Computed values

Q: What does r²SCAN+rVV10 give for the MoS₂(0001) (P6₃/mmc)/GaAsO₄(0001) (P3₁21) interface?
A: The interfacial work of separation is 0.302 J m-2, the shortest interatomic distance across the interface is 2.77 Å and the interface dipole (ID) is -0.460 eV.

Q: What does r²SCAN+rVV10 give for R-3m AgScO2(11-20) on P42/mnm TiO2(100), fit 3?
A: The interfacial work of separation is 1.04 J m-2, the shortest interatomic distance across the interface is 1.92 Å and the interface dipole (ID) is -1.70 eV.

Q: What does r²SCAN+rVV10 give for the BaSnF₆(101̄0) (R3̄)/WO₃(001) (P4/nmm) interface?
A: The interfacial work of separation is 0.399 J m-2, the shortest interatomic distance across the interface is 2.31 Å and the interface dipole (ID) is -0.640 eV.

Task: estimate the r²SCAN+rVV10 result for the HgCdO₂(111̄) (C2/m)/BaO(100) (Fm3̄m) interface.
Answer: interfacial work of separation 0.573 J m-2, shortest interatomic distance across the interface 2.30 Å and interface dipole (ID) 1.29 eV

Q: What does r²SCAN+rVV10 give for P42/mnm MgH2(110) on P63/mmc WSe2(0001)?
A: The interfacial work of separation is 0.259 J m-2, the shortest interatomic distance across the interface is 2.80 Å and the interface dipole (ID) is 0.0388 eV.

Task: estimate the r²SCAN+rVV10 result for the Ag(100) (Fm3̄m)/BeO₂H₂(011) (P2₁2₁2₁) interface, lattice match 3 (remark: this method failed a lab check: work of separation).
Answer: interfacial work of separation 0.465 J m-2

Q: What does r²SCAN+rVV10 give for the FeSe₂(010) (Pnnm)/Ca₂Ge(100) (Pnma) interface?
A: The interfacial work of separation is 1.98 J m-2, the shortest interatomic distance across the interface is 2.58 Å and the interface dipole (ID) is 3.17 eV.

Q: What does r²SCAN+rVV10 give for the Ta₂O₅(100) (C2/c)/BeS(110) (F4̄3m) interface?
A: The interfacial work of separation is 1.30 J m-2, the shortest interatomic distance across the interface is 1.59 Å and the interface dipole (ID) is -0.722 eV.

Q: What does r²SCAN+rVV10 give for P63/mmc Ti(10-10) on Pnma Sn2S3(001) (remark: this method failed a lab check: work of separation)?
A: The interfacial work of separation is 3.79 J m-2.

Q: What does r²SCAN+rVV10 give for P-3m1 Pr2O2S(0001) on F-43m GaAs(111)B?
A: The interfacial work of separation is 0.985 J m-2, the shortest interatomic distance across the interface is 1.83 Å and the interface dipole (ID) is -0.786 eV.

Task: estimate the r²SCAN+rVV10 result for Pd(001) on TiO2-ended SrTiO3(001) (cubic perovskite structure) (remark: this method failed a lab check: a work of adhesion's change between two substrates).
Answer: interfacial work of separation 1.51 J m-2, adhesion energy Wad (capped at twice the metal's surface energy) 1.51 J m-2 and equilibrium wetting angle θeq 106 deg

Task: estimate the r²SCAN+rVV10 result for P42/mnm MgF2(110) on F-43m InP(110).
Answer: interfacial work of separation 0.313 J m-2, shortest interatomic distance across the interface 2.37 Å and interface dipole (ID) -0.00102 eV

Q: What does r²SCAN+rVV10 give for the CdGeAs₂(101) (I4̄2d)/Xe(110) (Fm3̄m) interface?
A: The interfacial work of separation is 0.144 J m-2, the shortest interatomic distance across the interface is 3.47 Å and the interface dipole (ID) is 0.342 eV.

Q: What does r²SCAN+rVV10 give for the ZnTe(110) (F4̄3m)/LaYO₃(001) (Pnma) interface?
A: The interfacial work of separation is 1.24 J m-2 and the shortest interatomic distance across the interface is 1.94 Å.

Q: What does r²SCAN+rVV10 give for I4/mmm WSi2(101) on I4/mmm La2O2Te(101) (remark: this method failed a lab check: work of separation)?
A: The interfacial work of separation is 0.654 J m-2.

Q: What does r²SCAN+rVV10 give for Pbcn CaB2O4(001) on P4mm BaTiO3(210)?
A: The interfacial work of separation is 0.897 J m-2, the shortest interatomic distance across the interface is 1.46 Å and the interface dipole (ID) is -0.201 eV.